Hf(OtBu)4 adsorbed on amorphous Al2O3 with 7.2 OH per nm² (molecular adsorption, coverage 0.45 nm⁻²) was studied in r²SCAN+rVV10 (remark: partly dissociated, with a bond stretched by over 18%; one small patch, and a learned potential made the glass; the surface is metastable, as it has a lower form; a bond of the surface opens), where its deformation energy of the surface equals 1.58 eV, its deformation energy of the adsorbate equals 2.48 eV, its interaction energy of the deformed adsorbate and surface equals -6.19 eV and its nonlocal dispersion term of the adsorption energy equals -1.16 eV. Within GGA-PBEsol, L12 VRh3 (r²SCAN geometry) is found to have a ballistic conductance per area (across the (001) plane) of 0.852 ×10¹⁵ S/m², a ballistic conductance per area (across the (110) plane) of 0.798 ×10¹⁵ S/m² and a ballistic conductance per area (across the (111) plane) of 0.815 ×10¹⁵ S/m². Si2Cl6 adsorbed on the amorphous InGaZnO4 surface carrying 6.9 OH per square nanometre (molecular adsorption, coverage 0.86 nm⁻²) was studied in r²SCAN+rVV10 (remark: one small patch, and a learned potential made the glass; the surface is metastable, as it has a lower form; at best metastable, as a reacted form is lower in r2SCAN+rVV10; a bond of the surface opens), where its deformation energy of the surface equals 4.16 eV, its deformation energy of the adsorbate equals 3.76 eV, its interaction energy of the deformed adsorbate and surface equals -9.57 eV and its nonlocal dispersion term of the adsorption energy equals -0.83 eV. c-Ge (Fd-3m) containing 1.4×10²¹ Sn atoms per cm³ on lattice sites (3.12 at.%) (neutral dopants in a periodic supercell, undoped r2SCAN lattice parameters, without SOC, CBM taken at L) was studied in r²SCAN (remark: not checked against measurements), where its energy of the conduction valley at Γ relative to the band edge (undoped host) equals -0.062 eV, its change on doping in the energy of the conduction valley at Γ relative to the band edge equals 0.020 eV, its energy of the conduction valley at 0.81 of the way from Γ to X relative to the band edge (undoped host) equals 0.346 eV and its change on doping in the energy of the conduction valley at 0.81 of the way from Γ to X relative to the band edge equals -0.035 eV. SiGe (F-43m) with Al on 1.56% of the Ge sites (3.7×10²⁰ cm⁻³) (ordered alloy, periodic array of neutral dopants, at the undoped r2SCAN lattice, site symmetry -43m) was studied in r²SCAN (remark: not checked against measurements), where its mean nearest-neighbor distance of Al equals 2.415 Å, its displacement of Al from the lattice site equals 0.00 Å and its mean nearest-neighbor distance of the replaced atom in the undoped host equals 2.402 Å. Within PBEsol ΔSCF on r²SCAN+rVV10 geometries, a Si atom (in C3H9Si; bonded to 3 C, and to O of the surface) of reacted SiHMe3 (split into C3H9Si (on O) and H (on Zr)) on clean monoclinic ZrO2(-111) surface (adsorption density 0.75 nm⁻²) (remark: not checked against measurements; other products may be lower) is found to have a core-level Si 2p3/2 binding-energy shift (relative to Si bonded to H and 3 C in gaseous SiHMe3) of -0.05 eV. Within PBEsol on r²SCAN+rVV10 geometries, TiO2 in the rutile structure with Lu on 2 of the Ti sites and 1 O site left vacant in 16 formula units (lowest in energy of the arrangements tried, relaxed to σ_ij = 0, P1 space group, indexed on the ideal rutile cell with a ≤ b) (remark: not checked against measurements; the rutile cell can't hold a distortion that may lower it) is found to have a mean Born effective charge of Ti along a of 5.64 e, a mean Born effective charge of Ti along b of 5.63 e, a mean Born effective charge of Ti along c of 6.77 e, a mean Born effective charge of Lu along a of 4.14 e, a mean Born effective charge of Lu along b of 4.13 e and a mean Born effective charge of Lu along c of 4.83 e. Within RPBE, NH/RuAl(110), clean surface (molecular adsorption, coverage 1.00 nm⁻²) is found to have a shortest bond from adsorbate N to surface Ru of 2.04 Å. the transition state of the gas-phase protolysis CoCp(CO)2 + CH3OH → Co(CH3O)(CO)2 + CpH (triplet pathway) was studied in ωB97X-D3(BJ), where its magnitude of the imaginary frequency equals 509 cm-1, its total Hirshfeld charge on the first reactant's atoms equals 0.20 e and its net spin population on the first reactant's atoms equals 1.94. the gas-phase reaction Mn(dmp)2 → Mn(dmp) + dmp (dmp: 3-dimethylaminopropyl) was studied in PBE0-D3(BJ), where its Mn-C distance to the leaving ligand in the reactant equals 2.128 Å, its Mn-N distance to the leaving ligand in the reactant equals 2.325 Å, its total Wiberg-Mayer bond order to the leaving ligand equals 0.65, its Bader charge on the leaving ligand in the reactant equals -0.60 e and its electronic dissociation energy to unrelaxed fragments equals 358 kJ/mol. Within PBE0-D3(BJ)//ωB97X-D3(BJ), the gas-phase ligand exchange MoH2Cp2 + AlCl3 → MoHCp2Cl + AlHCl2 (remark: not checked against measurements) is found to have a reaction enthalpy at 298 K of 84.6 kJ/mol. Within r²SCAN, the O_{N}–N_{O} complex in sinoite (Si2N2O) (charge 0, C1 symmetry, local vibrational mode: the 2nd highest of 2, in a phonon gap) (remark: its lab check passed, but had no case like this; may lie within the host's longitudinal optical band) is found to have a harmonic wavenumber of 803 cm-1, a harmonic wavenumber (¹⁵N in place of ¹⁴N at the defect's N) of 800 cm-1 and a harmonic wavenumber (¹⁸O in place of ¹⁶O at the defect's O) of 799 cm-1. Within HSE06 at r²SCAN's lattice, C on O's site next to interstitial H in beta-Ga2O3 (space group C2/m) (charge +3, at a 3-fold site of O, C1 but nearly Cs symmetry, local vibrational mode: the 3rd highest of 5, a bend or wag of H across its bond to C) is found to have a harmonic wavenumber of 1363 cm-1. SiH3I* decomposition to SiH2I* + H* on the Si termination of C49-TiSi2(021) in the a < c < b cell setting was studied in rev-vdW-DF2 (remark: it probably has a faster way to split; further bonds break past the saddle), where its Si-H distance in the transition state (breaking bond) equals 1.62 Å, its magnitude of the transition state's imaginary frequency (rigid slab) equals 5 cm-1, its net Bader charge on the adsorbate in the transition state equals -0.25 e and its zero-point correction to the forward barrier equals -0.02 eV. The reaction Ti* + 4 F* + 2 Sn(acac)2(g) → Ti vacancy + TiF2(acac)2(g) + 2 SnF(acac)(g) at a top Ti atom (originally bonded to 4 O and 2 F) on fluorinated anatase TiO2(101), with 10.3 F per nm² (1.16 nm² cell) was studied in rev-vdW-DF2//r²SCAN+rVV10 (remark: r2SCAN+rVV10 missed its lab check on which materials etch), where its overall reaction energy per atom removed equals 2.45 eV. The reaction Mo(MeCp)(CO)2(NO) → O* + C8H7MoNO2* (Mo(MeCp)(CO)2(NO) = dicarbonyl(methylcyclopentadienyl)(nitrosyl)molybdenum) at a full inhibitor layer of bis(dimethylamino)dimethylsilane (bound by SiMe2(NMe2)2 → SiC6H17N2* + ½ H2; 2.0 per nm²), less one molecule per cell, on bare Mo(110) surface (supercell area of 1.54 nm²) was studied in rev-vdW-DF2//r²SCAN+rVV10 (remark: not checked against measurements), where its reaction energy (from the separated reactants to the adsorbed products) equals -9.86 eV. A7 P (space group R-3m) was studied in r²SCAN (remark: without dispersion, so weakly bound layers or chains may lie too far apart), where its lattice constant a (hexagonal axes) equals 3.466 Å and its lattice constant c (hexagonal axes) equals 9.285 Å. Within r²SCAN, β-Ga2O3 (C2/m) with substitutional Hf_Ga at a concentration of 1.6×10²¹ cm⁻³ (4.17% of Ga sites) (neutral dopant in a periodic supercell, site coordinated by 6 O, undoped r2SCAN lattice parameters, C_s site symmetry, without SOC) (remark: the same calculation in HSE06 missed its lab check) is found to have an optical effective mass along a (undoped host with as many electrons in rigid bands) of 0.501 m_e, an optical effective mass along b (undoped host with as many electrons in rigid bands) of 0.479 m_e and an optical effective mass normal to a and b (undoped host with as many electrons in rigid bands) of 0.475 m_e. the gas-phase dissociation IrF2 → IrF + F was studied in B2GP-PLYP-D3(BJ)//ωB97X-D3(BJ) (remark: not checked against measurements), where its bond dissociation energy at 0 K equals 4.82 eV. the gas-phase reaction Ru(EtCp)Et(CO)2 + SiH4 → Ru(EtCp)H(CO)2 + SiH3Et was studied in r²SCAN-D4//PBE0-D3(BJ) (remark: not checked against measurements; oxidative addition wasn't searched), where its activation enthalpy at 298 K (one step, from separated reactants) equals 287.2 kJ/mol. the MoOCl4 adsorbate on a Mo/Si-terminated (110) slab of tetragonal MoSi2 was studied in rev-vdW-DF2 (remark: this method missed its lab check), where its adsorption energy (negative if bound) equals -4.95 eV and its formation energy (against Mo(s), HCl(g), H2O(g) and H2(g)) equals -5.75 eV. Within B2GP-PLYP-D3(BJ)//ωB97X-D3(BJ), the gas-phase dissociative electron attachment e⁻ + CClBrI2 → CBrI2⁻ + Cl (remark: not checked against measurements) is found to have a thermochemical threshold energy at 0 K of 0.46 eV. gaseous [LiBr]2 was studied in PBE0-D3(BJ), where its dipole moment equals 0.01 D, its HOMO energy equals -7.60 eV, its calculated HOMO-LUMO gap equals 6.66 eV, its zero-point energy equals 11.5 kJ/mol, its standard entropy at 298 K equals 316 J/(mol K) and its harmonic wavenumber of the strongest infrared band equals 479 cm-1. Within PBE0-D3(BJ)//ωB97X-D3(BJ), the reactant complex of the gas-phase ligand exchange WH2Cp2 + AlCl3 → WHCp2Cl + AlHCl2 (singlet) (remark: not checked against measurements) is found to have an enthalpy at 298 K relative to the separated reactants of -155.7 kJ/mol.